When solid Ga2(C8H18As)2(Et)4 (C8H18As has SMILES CC(C)(C)[As-]C(C)(C)C) (molecular crystal, space group P2/c, 2 formula units per primitive cell, hypothetical packing copied from the In analogue) is calculated with rev-vdW-DF2, the mean Ga-C bond length is 2.018 Å, the mean Ga-As bond length is 2.573 Å, the shortest intermolecular C-H contact is 2.75 Å, the shortest intermolecular H-H contact is 2.36 Å and the shortest intermolecular C-C contact is 3.63 Å.